{"compound": "ZnSn2GeO4", "space_group": "Cm", "system": "+1.2% biaxial strain parallel to (100)", "method": "MACE-MPA-0 (machine-learned potential)", "cell volume per atom [Å³/atom]": 17.4}
{"compound": "InGa7S8", "space_group": "P3m1", "method": "PBE+D3(BJ)", "cell volume per atom [Å³/atom]": 22.2}